RPBE on rescaled PBEsol geometries predicts that the [010]-oriented step edge on the aluminum-terminated (100) face of AlRu [Pm-3m] ((501) vicinal model, 14.9 Å terrace width, non-reconstructed one-layer step, energetically preferred edge termination in PBEsol halfway between the chemical potential limits, 6-coordinate Al as its lowest-coordinated atom, aluminum surplus of 0.5 atoms per edge repeat referenced to crystal and terraces) (remark: the same calculation in r2SCAN+rVV10 missed its lab check) has an E_step per period (μ halfway between the pure-element limits) of 877 meV, a step formation energy β per unit length (chemical potentials halfway between the elemental limits) of 290.2 meV/Å, a ledge energy per edge period in equilibrium with a pure ruthenium reservoir of 1191 meV and a ledge energy per edge period in equilibrium with a pure aluminum reservoir of 562 meV.